Task: estimate the VASP (HSE06 on PBE+U geometries) result for Mg in GaN.
Answer: log10 of the hole capture coefficient -4.39 cm³/s and radiative electron capture coefficient 1.07 10⁻¹³ cm³/s